Computed values

Li4MnNbW2O12 (P1)
functional: r2SCAN+U
energy offset ΔE to the next same-spin valence band: 0.79 eV

Y2Rh4GaGe3 (P-4m2)
functional: r2SCAN
real part of the dielectric constant at a wavelength of 633 nm: -1.4
ε2 at 633 nm: 14

As1 Ba1 Ca1 Mg1 Sb1 (Cmc2_1, No. 36)
functional: r2SCAN+rVV10 shifted to the HSE06 gap
calculated onset energy in excess of the band gap Eg: 0.72 eV
threshold energy for direct absorption of 10 per micrometer: 2.30 eV
coefficient of direct absorption for 589 nm light: 3.9 per μm
ideal solar cell efficiency for a 0.5 μm thick absorber with direct absorption only: 17.1 %

C13H16O3 (P21)
functional: r2SCAN+rVV10
electron effective mass: 15.00 m₀